Formula, Symmetry, Case, Functional, Remark, Defect formation energy [eV]
rocksalt lead polonide, -, "Pb_Po×, 32-atom cell, Po-rich", PET-MAD-S 1.6 (machine-learned potential), -, 1.8
KLiMgO2, C2/m, "neutral Mg vacancy, 30-atom cell, from the pure elements", PBEsol+D3(BJ), doubtful: it includes the strain energy of another functional's geometry, 7.5